Calculated properties

An O atom (neighbours Ga at 1.80 Å (which has 4 O), Zn at 1.96 Å (4 O), In at 2.16 Å (5 O)) in amorphous InGaZnO4 cooled from the melt at 3 K/ps (non-defective cell, melt-quench realization 1, spectrum broadened by 1 eV, photon energies calibrated using the experimental ZnO peak) was studied in r2SCAN with half a core hole (remark: such values missed their lab check; a learned potential made the glass), where its oxygen K-edge photoabsorption onset (defined by σ reaching 0.25 Mb) equals 531.77 eV, its centre of gravity of the oxygen K-edge X-ray absorption spectrum over 528–548 eV equals 538.92 eV, its position of the 1st of 6 absorption peaks at the O K edge equals 533.4 eV, its energy of the 2nd of 6 peaks in the O K-edge XANES equals 535.2 eV, its O K-edge photoabsorption peak location (no. 3 of 6) equals 537.2 eV and its O K-edge NEXAFS peak position (4th of 6) equals 543.2 eV.